Simulation summary

HSE06 + SOC run on antifluorite potassium sulfide, mobile electrons finished: 600 K Seebeck coefficient when doped to 1e+18 carriers per cubic centimeter = -456 uV/K, 600 K Seebeck coefficient when doped to 1e+19 carriers per cubic centimeter = -262 uV/K, 600 K Seebeck coefficient when doped to 1e+20 carriers per cubic centimeter = -99 uV/K
r2SCAN + SOC run on KMgBi (P4/nmm, #129), mobile electrons (remark: The undoped crystal's own electrons and holes change the coefficient by 10 μV/K or more up to 10¹⁸ per cm³ at 900 K, and the second set's often at heavier doping and lower temperature too. Those values hang on the gap, and on giving electrons and holes the same relaxation time. r2SCAN usually makes a gap too narrow. HSE06 gives these bands a gap of 0.46 eV) finished: 600 K Seebeck coefficient when doped to 1e+18 carriers per cubic centimeter = -270 uV/K, 600 K Seebeck coefficient when doped to 1e+19 carriers per cubic centimeter = -114 uV/K
r2SCAN + SOC run on Li8N2Te (I41md, #109), hole carriers finished: 600 K Seebeck coefficient when doped to 1e+18 carriers per cubic centimeter = 754 uV/K, 600 K Seebeck coefficient when doped to 1e+19 carriers per cubic centimeter = 556 uV/K, 600 K Seebeck coefficient when doped to 1e+20 carriers per cubic centimeter = 360 uV/K, 600 K Seebeck coefficient when doped to 1e+21 carriers per cubic centimeter = 182 uV/K
HSE06 + SOC run on La2ZrS5 (Pnma, #62), hole carriers finished: 600 K Seebeck coefficient when doped to 1e+18 carriers per cubic centimeter = 534 uV/K, 600 K Seebeck coefficient when doped to 1e+19 carriers per cubic centimeter = 339 uV/K, 600 K Seebeck coefficient when doped to 1e+20 carriers per cubic centimeter = 169 uV/K, 600 K Seebeck coefficient when doped to 1e+21 carriers per cubic centimeter = 76 uV/K
r2SCAN + SOC run on CaF2 (calcium fluoride) (Pnma, #62), mobile electrons finished: 600 K Seebeck coefficient when doped to 1e+18 carriers per cubic centimeter = -590 uV/K, 600 K Seebeck coefficient when doped to 1e+19 carriers per cubic centimeter = -394 uV/K, 600 K Seebeck coefficient when doped to 1e+20 carriers per cubic centimeter = -218 uV/K, 600 K Seebeck coefficient when doped to 1e+21 carriers per cubic centimeter = -85 uV/K
HSE06 + SOC run on zinc metagermanate ilmenite, mobile electrons finished: 600 K Seebeck coefficient when doped to 1e+18 carriers per cubic centimeter = -415 uV/K, 600 K Seebeck coefficient when doped to 1e+19 carriers per cubic centimeter = -224 uV/K, 600 K Seebeck coefficient when doped to 1e+20 carriers per cubic centimeter = -75 uV/K
r2SCAN + SOC run on Nb2C (Pnma), electrons (remark: The undoped crystal's own electrons and holes change the coefficient by 10 μV/K or more up to 10²¹ per cm³ at 300 K, up to 10²¹ at 600 K and up to 10²¹ at 900 K, and the second set's often at heavier doping and lower temperature too. Those values hang on the overlap, and on giving electrons and holes the same relaxation time. r2SCAN can close a real gap) finished: 600 K Seebeck coefficient when doped to 1e+18 carriers per cubic centimeter = -45 uV/K, 600 K Seebeck coefficient when doped to 1e+19 carriers per cubic centimeter = -45 uV/K, 600 K Seebeck coefficient when doped to 1e+20 carriers per cubic centimeter = -46 uV/K, 600 K Seebeck coefficient when doped to 1e+21 carriers per cubic centimeter = -46 uV/K
HSE06 + SOC run on ordered HgTe0.75S0.25 (P-4m2, #115), mobile electrons finished: 600 K Seebeck coefficient when doped to 1e+18 carriers per cubic centimeter = -77 uV/K, 600 K Seebeck coefficient when doped to 1e+19 carriers per cubic centimeter = -92 uV/K
r2SCAN + SOC run on KLiSO4 (lithium potassium sulfate) (P31c, #159), mobile electrons finished: 600 K Seebeck coefficient when doped to 1e+18 carriers per cubic centimeter = -519 uV/K, 600 K Seebeck coefficient when doped to 1e+19 carriers per cubic centimeter = -323 uV/K, 600 K Seebeck coefficient when doped to 1e+20 carriers per cubic centimeter = -144 uV/K
r2SCAN + SOC run on SrLaAuTe2Se (Cmcm), electrons (remark: The undoped crystal's own electrons and holes change the coefficient by 10 μV/K or more up to 10¹⁸ per cm³ at 900 K, and the second set's often at heavier doping and lower temperature too. Those values hang on the gap, and on giving electrons and holes the same relaxation time. r2SCAN usually makes a gap too narrow. HSE06 gives these bands a gap of 1.34 eV) finished: 600 K Seebeck coefficient when doped to 1e+18 carriers per cubic centimeter = -559 uV/K, 600 K Seebeck coefficient when doped to 1e+19 carriers per cubic centimeter = -363 uV/K, 600 K Seebeck coefficient when doped to 1e+20 carriers per cubic centimeter = -182 uV/K, 600 K Seebeck coefficient when doped to 1e+21 carriers per cubic centimeter = -63 uV/K
HSE06 + SOC run on MgGa2GeN4 (I-42m, #121), mobile electrons finished: 600 K Seebeck coefficient when doped to 1e+18 carriers per cubic centimeter = -391 uV/K, 600 K Seebeck coefficient when doped to 1e+19 carriers per cubic centimeter = -202 uV/K, 600 K Seebeck coefficient when doped to 1e+20 carriers per cubic centimeter = -65 uV/K
HSE06 run on NdZnPO (R-3m, #166), hole carriers finished: 600 K Seebeck coefficient when doped to 1e+18 carriers per cubic centimeter = 596 uV/K, 600 K Seebeck coefficient when doped to 1e+19 carriers per cubic centimeter = 398 uV/K, 600 K Seebeck coefficient when doped to 1e+20 carriers per cubic centimeter = 204 uV/K, 600 K Seebeck coefficient when doped to 1e+21 carriers per cubic centimeter = 43 uV/K
r2SCAN + SOC run on Sr6Cu(CN2)2N3 (P21/c, #14), hole carriers (remark: The undoped crystal's own electrons and holes change the coefficient by 10 μV/K or more up to 10¹⁸ per cm³ at 900 K, and the second set's often at heavier doping and lower temperature too. Those values hang on the gap, and on giving electrons and holes the same relaxation time. r2SCAN usually makes a gap too narrow. HSE06 gives these bands a gap of 2.31 eV; The holes are so heavy that they may hop rather than move in bands, which the calculation assumes) finished: 600 K Seebeck coefficient when doped to 1e+18 carriers per cubic centimeter = 792 uV/K, 600 K Seebeck coefficient when doped to 1e+19 carriers per cubic centimeter = 594 uV/K, 600 K Seebeck coefficient when doped to 1e+20 carriers per cubic centimeter = 395 uV/K, 600 K Seebeck coefficient when doped to 1e+21 carriers per cubic centimeter = 191 uV/K
HSE06 + SOC run on SrPtGe3 (I4mm, #107), mobile electrons finished: 600 K Seebeck coefficient when doped to 1e+18 carriers per cubic centimeter = -6 uV/K, 600 K Seebeck coefficient when doped to 1e+19 carriers per cubic centimeter = -6 uV/K, 600 K Seebeck coefficient when doped to 1e+20 carriers per cubic centimeter = -6 uV/K, 600 K Seebeck coefficient when doped to 1e+21 carriers per cubic centimeter = -7 uV/K
HSE06 + SOC run on SiP (silicon phosphide) (R-3m, #166), mobile electrons finished: 600 K Seebeck coefficient when doped to 1e+18 carriers per cubic centimeter = -661 uV/K, 600 K Seebeck coefficient when doped to 1e+19 carriers per cubic centimeter = -463 uV/K, 600 K Seebeck coefficient when doped to 1e+20 carriers per cubic centimeter = -272 uV/K, 600 K Seebeck coefficient when doped to 1e+21 carriers per cubic centimeter = -115 uV/K
r2SCAN + SOC run on Mg2ZnWN4 (I-42m, #121), mobile electrons finished: 600 K Seebeck coefficient when doped to 1e+18 carriers per cubic centimeter = -555 uV/K, 600 K Seebeck coefficient when doped to 1e+19 carriers per cubic centimeter = -358 uV/K, 600 K Seebeck coefficient when doped to 1e+20 carriers per cubic centimeter = -171 uV/K, 600 K Seebeck coefficient when doped to 1e+21 carriers per cubic centimeter = -47 uV/K